DFT results

r2SCAN with HSE06's shift predicts that Si-Ti-O glass (cation ratio Si:Ti = 84:16) (remark: a learned potential made the glass) has a calculated Tauc bandgap Eg of 5.44 eV and an index of refraction at 633 nm of 1.555.

r2SCAN with HSE06's shift predicts that SiMgON glass (35.6 at.% Si, 4.8 at.% Mg, 26.8 at.% O and 32.8 at.% N) (remark: a learned potential made the glass) has a calculated Tauc bandgap Eg of 4.99 eV and an index of refraction at 633 nm of 1.807.

r²SCAN gives amorphous Fe82Si8P5Zr5 (remark: a learned potential made the glass) a ρ of 7.204 g/cc, a mean coordination of 12.5, an average bond length d_avg of 2.613 Å and an energy of formation of -0.0522 eV per atom.

r2SCAN with HSE06's shift predicts that amorphous Zn48Ga35Sn17 oxide (remark: a learned potential made the glass) has an index of refraction at 633 nm of 1.991.